Simulation summary

Crystal; Case; Theory; Bond length F-Ti [Å]; Hydrogen-bond length from H to its acceptor (accepted from O) [Å]; Height above the adsorbate-free surface's top heavy atom [Å]
(101) face of alpha-cristobalite SiO2 carrying 4.9 hydroxyls per square nanometre as single silanols; "F atom (bonded to Ti; accepting an H bond from O; one of 4 alike) of intact adsorbed TiF4, surface coverage 0.61 nm⁻²"; r²SCAN+rVV10; 1.81; 1.73; 0.7